DFT results

| formula | system | method | remark | result |
|---|---|---|---|---|
| CH3* on F-precovered Mo(321), 10.8 F nm⁻² | surface cell area 1.11 nm² | optB88-vdW//rev-vdW-DF2 | the same calculation in rev-vdW-DF2 missed its lab check on clean surfaces | ΔE_ads (negative for stable adsorption) -1.79 eV; ΔΔE_ads vs. clean surface (positive = weaker binding) 0.97 eV |
| amorphous In-Zn-O with In:Zn = 5:1 | O atom (bonded to 3 In and 1 Zn; to 3 In without the defect; 2.66 Å from the defect) at interstitial H (charge -1; as H on metal; nearest metals In at 1.8 Å, In at 1.9 Å, In at 3.0 Å, In at 3.5 Å and Zn at 3.6 Å) | r2SCAN | such values missed their lab check; a learned potential made the glass; usually not the lowest form at this charge | C_Q(¹⁷O) 2.90 MHz; quadrupole asymmetry parameter η 0.72 |
| β-Si3N4(0001) with 6.0 NH2 and 6.0 NH per nm², after adsorbing 1.3 HF per nm² | reaction HF(g) → HF(surface, split or whole), 1.50 nm² cell | RPBE//r²SCAN+rVV10 | not checked against measurements | average ΔE of reaction over the coverage range from zero to the present coverage -1.23 eV; mean energy of reaction for raising the coverage from 0.7 per nm² to this value -1.33 eV |
| cleavage of Si-O in Si(OH)3-OC2H5 (cluster model for deposited SiO2) by HF, in water | explicit solvation by 3 further H2O, 1 mol dm⁻³ etchant, by an associative mechanism | ωB97M-V/SMD//B3LYP-D4 | this method missed its lab check; in ωB97M-V/SMD it lies below a neighboring minimum, so is no barrier from that side | Gibbs free energy of TS2 (2 H transfers) relative to the separated reactants at 25 °C 47.6 kJ/mol |